Simulation summary

Task: estimate the vdW-DF2 result for SiMe3(OMe) adsorbed on TiN(111), with a full layer of O in the places of the next N (coverage 1.08 per nm², intact) (remark: an idealized termination; a bond of the surface opens).
Answer: closest bonding distance of adsorbate O to surface Ti 2.07 Å